MnAu$_{3}$Cd [P2$_{1}$/m, #11] by SevenNet-0 (machine-learned potential) => E$_{f}$ -0.1 eV/atom
Ga$_{3}$Al$_{5}$PAs$_{7}$ [Pm, #6], on the lattice of In3Al5PAs7 by DFT-HSE06 => theoretical bandgap energy 1.5 eV